Simulation summary

- few-layer WSe$_{2}$ (N = 5, stacking order AbA BcB AbA BcB AbA), site order: bottom to top, uppercase = anion: DFT (LDA) (remark: not checked against measurements) interlayer distance between the facing atomic planes of layers 1 and 2 from the bottom 3.078 Å, interlayer distance between the facing atomic planes of layers 2 and 3 from the bottom 3.088 Å, interlayer distance between the facing atomic planes of layers 3 and 4 from the bottom 3.088 Å, interlayer distance between the facing atomic planes of layers 4 and 5 from the bottom 3.078 Å